Compound; Space group; System; Theory; Remark; Result
Al1 Co1; Pm3̄m, cubic; in shear on (110) along [1-11], other stresses relaxed; r2SCAN; run without spin, though a magnetic state lies lower at the highest stress; "relative volume change at 21% shear strain 2.0 %; relative volume change at 24.5% shear strain 2.5 %; relative volume change at 28% shear strain 3.0 %; relative volume change at 31.5% shear strain 3.4 %"
Zr; P6₃/mmc, hexagonal; in shear on (0001) along [2-1-10], other stresses relaxed; r2SCAN; -; "relative volume change at 17.5% shear strain -0.9 %; relative volume change at 19.2% shear strain -1.1 %; relative volume change at 21% shear strain -1.3 %"
Nb1 P1; I4₁md, tetragonal; NbAs-type structure, in tension along [001], other stresses relaxed; r2SCAN; -; "relative change in volume ΔV/V0 under 30% tensile strain 15.3 %; relative change in volume ΔV/V0 under 32.5% tensile strain 16.7 %; relative change in volume ΔV/V0 under 35% tensile strain 18.2 %; relative change in volume ΔV/V0 under 37.5% tensile strain 19.4 %"
O1 Zn1; P6₃mc, hexagonal; wurtzite structure, under a constant hydrostatic pressure of 8 GPa, in tension along [2-1-10], other stresses relaxed, stress and strain counted from the hydrostatic state; r2SCAN; -; "relative change in volume ΔV/V0 under 13.1% tensile strain -1.6 %; relative change in volume ΔV/V0 under 13.8% tensile strain -2.0 %; relative change in volume ΔV/V0 under 15% tensile strain -2.9 %; relative change in volume ΔV/V0 under 17.5% tensile strain -5.8 %"
As1 In1; F4̄3m, cubic; under a constant hydrostatic pressure of 8 GPa, in shear on (111) along [11-2], other stresses relaxed, stress and strain counted from the hydrostatic state; r2SCAN; -; "relative volume change at 21% shear strain -1.5 %; relative volume change at 24.5% shear strain -2.1 %; relative volume change at 26.2% shear strain -2.4 %; relative volume change at 28% shear strain -2.8 %; relative volume change at 31.5% shear strain -3.6 %"
Ru; P6₃/mmc, hexagonal; in shear on (0001) along [2-1-10], other stresses relaxed; r2SCAN; past the first instability in r2SCAN; relative volume change at 21% shear strain 2.0 %
N1 Ta1; P6̄m2, hexagonal; WC-type structure, in tension along [2-1-13], other stresses relaxed; r2SCAN; -; "relative change in volume ΔV/V0 under 1% tensile strain 0.6 %; relative change in volume ΔV/V0 under 2.5% tensile strain 1.4 %; relative change in volume ΔV/V0 under 5% tensile strain 2.9 %; relative change in volume ΔV/V0 under 7.5% tensile strain 4.3 %; relative change in volume ΔV/V0 under 10% tensile strain 5.8 %; relative change in volume ΔV/V0 under 12.5% tensile strain 7.2 %"
O2 Ru1; P4₂/mnm, tetragonal; rutile-type structure, in shear on (001) along [010], other stresses relaxed; r2SCAN; -; "relative volume change at 1.4% shear strain 0.0 %; relative volume change at 3.5% shear strain 0.0 %; relative volume change at 7% shear strain -0.1 %; relative volume change at 10.5% shear strain -0.3 %; relative volume change at 14% shear strain -0.7 %; relative volume change at 17.5% shear strain -1.3 %"